Calculated properties

formula  space group  theory  result
ZrGe2O6  C2/c, no. 15  the study of doping limits (r²SCAN, against HSE06's band edges)  n-type doping limit below the conduction-band bottom 1.05 eV
Cd4ZnS5  I-4m2  the study of doping limits (r²SCAN+rVV10, against HSE06's band edges)  n-type doping limit below the conduction-band bottom -0.58 eV; p-type doping limit above the valence-band top -0.06 eV
brizziite (NaSbO3)  -  the study of doping limits (r²SCAN, against HSE06's band edges)  n-type doping limit below the conduction-band bottom -0.79 eV; p-type doping limit above the valence-band top 1.73 eV
Rb2ZnGeSe4  I-42m, no. 121  the study of doping limits (r²SCAN, against HSE06's band edges)  n-type doping limit below the conduction-band bottom 1.29 eV; p-type doping limit above the valence-band top 0.22 eV; higher doping limit 1.29 eV
MgCN2  R-3m  the study of doping limits (r²SCAN+rVV10, against HSE06's band edges)  n-type doping limit below the conduction-band bottom 0.74 eV; p-type doping limit above the valence-band top 0.99 eV
La3Cu3Sb4  I-43d, no. 220  the study of doping limits (r²SCAN, against HSE06's band edges)  n-type doping limit below the conduction-band bottom 0.059 eV; p-type doping limit above the valence-band top -0.56 eV
K4CdV5O15Cl  P4  the study of doping limits (r²SCAN, against HSE06's band edges)  n-type doping limit below the conduction-band bottom 0.06 eV
AcBiOTe2  P4/nmm, no. 129  the study of doping limits (r²SCAN, against HSE06's band edges)  n-type doping limit below the conduction-band bottom -0.24 eV; p-type doping limit above the valence-band top 0.33 eV
ordered GeTe0.5Se0.5  R3m, no. 160  the study of doping limits (r²SCAN+rVV10, against HSE06's band edges)  n-type doping limit below the conduction-band bottom 0.58 eV; p-type doping limit above the valence-band top -0.48 eV
Be2Ge2As3P  C2  the study of doping limits (r²SCAN, against HSE06's band edges)  n-type doping limit below the conduction-band bottom 0.11 eV; p-type doping limit above the valence-band top -0.33 eV
CuAlGeSe4  I-4  the study of doping limits (r²SCAN+rVV10, against HSE06's band edges)  n-type doping limit below the conduction-band bottom 0.66 eV; p-type doping limit above the valence-band top 0.33 eV
Ba2InSe4  P21/c  the study of doping limits (r²SCAN+rVV10, against HSE06's band edges)  n-type doping limit below the conduction-band bottom 0.38 eV; p-type doping limit above the valence-band top 0.23 eV; higher doping limit 0.38 eV
AgCdGaTe3  Cm, no. 8  the study of doping limits (r²SCAN+rVV10, against HSE06's band edges)  n-type doping limit below the conduction-band bottom 0.16 eV; p-type doping limit above the valence-band top -0.05 eV
TiSn9O20  C2/m, no. 12  the study of doping limits (r²SCAN, against HSE06's band edges)  n-type doping limit below the conduction-band bottom -1.59 eV; p-type doping limit above the valence-band top 0.89 eV; lower doping limit -1.59 eV
RbCaSb  P4/nmm, no. 129  the study of doping limits (r²SCAN, against HSE06's band edges)  n-type doping limit below the conduction-band bottom -0.533 eV; p-type doping limit above the valence-band top 0.22 eV
AgHg2GaTe4  I-42m, no. 121  the study of doping limits (r²SCAN+rVV10, against HSE06's band edges)  n-type doping limit below the conduction-band bottom -0.083 eV; p-type doping limit above the valence-band top 0.17 eV